Simulation summary

monoclinic (P21/c) Hf0.5Zr0.5O2 with Y on 6.25% of the cation sites and compensating vacancies on 1.56% of the O sites, clamped to the polar phase's (001) plane at +3% biaxial strain, in its own lowest orientation, one quasi-random Hf15Zr15Y2O63 cell / LDA (remark: not checked against measurements) / theoretical energy band gap (counting any defect levels): 3.65 eV